AgFeO3 (space group R-3) by r2SCAN+U → net spin moment 0.60 μB per atom
Zn8PdSc3 (space group R3m) by DFT (r2SCAN) → dNN(Zn–Zn) 2.53 angstrom, shortest Sc–Pd bond length 2.90 angstrom, shortest Sc–Zn bond length 2.92 angstrom
cesium hexachlorocerate(IV) (space group Fm-3m) by hybrid DFT (HSE06) → theoretical smallest direct gap 3.35 eV, theoretical Eg^SOC 3.26 eV
ReMg2SrN4 (space group Pmn2_1) by DFT (r2SCAN) → formation energy from the elements -0.81 eV atom⁻¹
In2NiSr8 (space group C2/m) by DFT (r2SCAN) → average volume per atom 44.1 Å³ per atom
ScCu2YO2Se2 (space group P4mm) by hybrid DFT (HSE06) → theoretical smallest direct gap 2.30 eV, theoretical Eg^SOC 2.13 eV
Ga2CuRhLa (space group P4/nmm) by DFT (r2SCAN) → Cu-site Vzz 1.80 ×10²¹ V/m², quadrupole asymmetry parameter for copper 0.00, Cu quadrupolar coupling constant CQ (absolute value) 9.57 MHz, highest-frequency Cu NQR line 4.78 MHz
PaRbAs2O6 (space group R-3) by DFT (r2SCAN) → mh* (ab plane) 2.4 mₑ, hole effective mass along c 7.4 mₑ